Simulation summary

TaCl5 adsorbed on the α-cristobalite SiO2 (101) surface with 2.4 OSiMe3 nm⁻² and 2.4 OH nm⁻², molecularly adsorbed at 0.61 per nm²; r2SCAN+rVV10 (remark: not checked against measurements; distant slab atoms move, so it may depend on the cell's size; one of several forms of this termination); adsorption energy E_ads (negative = exothermic) -0.90 eV
clean GaN(10-10), reaction SiH4(g) → SiH3* + H* (dissociative adsorption; SiH3 goes to the N atom and H to the Ga atom) at two bonded surface atoms (bare Ga and bare N), 1.32 nm² cell; r2SCAN+rVV10; ΔE_ZPE of the intrinsic activation barrier (adsorbed state → TS) 0.01 eV; zero-point correction to E_TS, with the separated reactants as the zero of energy 0.06 eV; ZPE correction to the adsorption energy of the unreacted adsorbed state 0.05 eV; ZPE correction to the reaction energy, separated reactants → product 0.07 eV